Calculated properties

W2SeS3 in P-6m2, neutral S vacancy, site 2g at 0 0 0.31, S-rich by r2SCAN+rVV10 => unrelaxed defect formation energy 3.62 eV, ΔM$_{net}$ 0.0 μB
Bi$_{2}$WO$_{4}$(TeO$_{3}$)$_{2}$ in C2/c, no. 15, point defect Bi$_{\mathrm{Te}}$ by r2SCAN+rVV10 with HSE06 band edges => number of unpaired spins in charge state +2 1, number of unpaired spins in charge state +1 0.00, number of unpaired spins in charge state -1 0.00
MgO in Fm$\bar{3}$m, no. 225, point defect Ti$_{\mathrm{i}}$ by DD-RSH-CAM (remark: further charges may be stable) => charge-state transition level (+/0) referenced to the VBM 7.32 eV, charge-state transition level (+/0) under the CBM 1.25 eV
Mg$_{4}$ZnO$_{5}$ in C2/m, no. 12, point defect Zn$_{\mathrm{Mg}}$, 4i site, fractional coordinates 0.4, 0, 0.6, growth regime where this defect forms most readily by r2SCAN with HSE06 band edges => defect formation energy E^f for a mid-gap Fermi level 0.29 eV
Li$_{3}$TaO$_{4}$ in P2/c, no. 13, (100) surface, terminated by half a layer of Li over 2 O by DFT (r2SCAN) => average surface energy of the two slab faces 0.74 J/m^2, isotropic part of the mean tensile surface stress 0.4 N/m
CaMgGe2O6 in C2/c, (010) surface, ending in MgO2 over CaO2 by DFT (r2SCAN) => surface energy per unit area 0.87 J/m^2
beta-TeO$_{3}$, point defect Va$_{\mathrm{O}}$ by hybrid DFT (HSE06) => charge-state transition level (2+/+) referenced to the VBM 1.90 eV, charge-state transition level (2+/+) under the CBM 1.03 eV, charge-state transition level (+/0) referenced to the VBM 2.12 eV, charge-state transition level (+/0) under the CBM 0.81 eV, charge-state transition level (0/-) referenced to the VBM 2.36 eV, charge-state transition level (0/-) under the CBM 0.57 eV
KTP-type KSnO(PO$_{4}$), point defect Va$_{\mathrm{O}}$, at (0.24, 0.54, 0.68), Wyckoff 4a by r2SCAN with HSE06 band edges => number of unpaired spins in charge state +2 0.00, number of unpaired spins in charge state 0 0.00, number of unpaired spins in charge state -1 1, number of unpaired spins in charge state -2 0.00
NaY(PO4)F in C2/m, Na on Y's site by hybrid DFT (HSE06) (remark: further charges may be stable) => charge-state transition level (-/2-) referenced to the VBM 1.42 eV, charge-state transition level (-/2-) under the CBM 6.10 eV
MgZr$_{2}$O$_{5}$ in Cmcm, no. 63, (110) surface, terminated by 2 O over O, from the bulk band edges by DFT (r2SCAN) => electron affinity (EA) 2.12 eV
corundum Al$_{2}$O$_{3}$, diffusion of Al-site Ge via Al vacancies, doubly negative by RPA+ on HSE06's orbitals (remark: this method missed its lab check) => ΔE$_{m}$ for migration in the (0 0 1) plane 2.42 eV
pyrite-type PtBi$_{2}$, dilute limit of W doping by r2SCAN+rVV10 (remark: it replaces Bi) => solution energy referenced to the solute chemical potential at saturation 3.07 eV, solute-induced volume change -6.0 Å³ per solute atom
NiAs$_{2}$O$_{6}$ in P$\bar{3}$1m, no. 162, (10$\bar{1}$1) surface, terminated by O over O and As by r2SCAN+U => out-of-plane displacement of outer oxygen atoms (positive away from the slab centre) -0.02 Å
CdAlSbTe in R3m, no. 160, point defect O$_{\mathrm{Sb}}$ by r2SCAN+rVV10 with HSE06 band edges => charge-state transition level (+/-) referenced to the VBM 0.66 eV, charge-state transition level (+/-) under the CBM 1.12 eV
ZnTi(BO3)2 in P21/c, Ti on Zn's site, in the growth that favours it most by r2SCAN with HSE06 band edges (remark: further charges may be stable) => defect formation energy E^f for a mid-gap Fermi level -2.14 eV
chalcopyrite AgInSe$_{2}$, point defect Va$_{\mathrm{In}}$ by r2SCAN+rVV10 with HSE06 band edges => number of unpaired spins in charge state +2 1, number of unpaired spins in charge state +1 0.00, number of unpaired spins in charge state -1 0.00, number of unpaired spins in charge state -3 0.00
BaCa$_{5}$Te$_{6}$ in C2/m, no. 12, point defect H$_{\mathrm{i}}$ by DD-RSH-CAM => charge-state transition level (+/-) referenced to the VBM 1.36 eV, charge-state transition level (+/-) under the CBM 1.32 eV
wurtzite InP in P63mc, O on P's site by hybrid DFT (HSE06) => charge-state transition level (+/0) referenced to the VBM 1.13 eV, charge-state transition level (+/0) under the CBM 0.35 eV, charge-state transition level (0/-) referenced to the VBM 1.46 eV, charge-state transition level (0/-) under the CBM 0.02 eV
α-WB in I41/amd, (001) surface, ending in B over W by DFT (r2SCAN) => mean of the two principal surface stresses (tension positive) 5.1 N/m
Ca$_{2}$NF in Fd$\bar{3}$m, no. 227, point defect Li$_{\mathrm{Ca}}$ by r2SCAN with HSE06 band edges (remark: further charges may be stable) => free-to-bound emission linewidth at 300 K (electron capture in charge state 0) 0.49 eV
IrSiS in P2$_{1}$/c, no. 14, point defect Va$_{\mathrm{Ir}}$, in the growth regime where the defect forms most readily by r2SCAN with HSE06 band edges => defect formation energy E^f for a mid-gap Fermi level 3.48 eV
Sr$_{3}$SnAs$_{4}$ in Pnma, no. 62, point defect C$_{\mathrm{As}}$, 8d site (0.13, 0.53, 0.96), growth conditions most favorable to the defect by r2SCAN+rVV10 with HSE06 band edges => defect formation energy E^f for a mid-gap Fermi level 3.25 eV
MgZnTe$_{2}$ in P$\bar{4}$m2, no. 115, point defect Li$_{\mathrm{Zn}}$ by r2SCAN+rVV10 with HSE06 band edges (remark: further charges may be stable) => charge-state transition level (0/-) referenced to the VBM 0.26 eV, charge-state transition level (0/-) under the CBM 2.29 eV
tetragonal Sr$_{2}$CoOsO$_{6}$, (101) surface, terminated by O over SrO, O and Os by DFT (r2SCAN) => E$_{vac}$ − E$_{F}$ 3.80 eV
Cu$_{3}$AsSeS$_{3}$ in Cm, no. 8, (001) surface, terminated by half a layer of SeS over 2 Cu and, on the other side, terminated by half a layer of SeS over CuAs by DFT (r2SCAN) => average surface energy of the two slab faces 0.49 J/m^2, isotropic part of the mean tensile surface stress 0.6 N/m
FeCo$_{3}$Ga$_{2}$ in P$\bar{3}$m1, no. 164, (0001) surface, terminated by half a layer of Co over Ga, Co and Ga and, on the other side, terminated by half a layer of Co over Ga by DFT (r2SCAN) => average surface energy of the two slab faces 1.85 J/m^2, isotropic part of the mean tensile surface stress 2.4 N/m
RbCdBr$_{3}$ in Pnma, no. 62, (100) surface, terminated by Br over Rb, from the bulk band edges by r2SCAN+rVV10 => electron affinity (EA) 3.45 eV
ZrGe$_{2}$ in Cmcm, no. 63, (021) surface, terminated by Ge over Ge and Zr by DFT (r2SCAN) => mean of the two principal surface stresses (tension positive) 2.4 N/m
ferroelectric LiNbO3 in R3c, Ga on Li's site by r2SCAN with HSE06 band edges (remark: further charges may be stable) => charge-state transition level (2+/+) referenced to the VBM 4.43 eV, charge-state transition level (2+/+) under the CBM 0.60 eV
MgCd$_{3}$Se$_{4}$ in P$\bar{4}$3m, no. 215, point defect Va$_{\mathrm{Se}}$ by r2SCAN+rVV10 with HSE06 band edges => charge-state transition level (2+/0) referenced to the VBM 1.10 eV, charge-state transition level (2+/0) under the CBM 0.93 eV
LaTaO$_{4}$ in Pbca, no. 61 by DFT (r2SCAN) => E$_{form}$ -3.50 eV atom⁻¹
hexagonal BaO₉Si₃Sn in No. 188, O vacancy, 6k position, fractional coordinates 0.42, 0.28, 0.25 by r2SCAN with HSE06 band edges (remark: further charges may be stable) => free-to-bound emission linewidth at 300 K (electron capture in charge state +2) 0.82 eV